Simulation summary

gaseous ICl, name: iodine monochloride
functional: ωB97X-D3(BJ)
I-Cl distance: 2.303 Å

gaseous ICl2⁻, singlet, anion of: iodine dichloride
functional: ωB97X-D3(BJ)
I-Cl distance (center to ligand): 2.544 Å
Cl-I-Cl angle: 180 degrees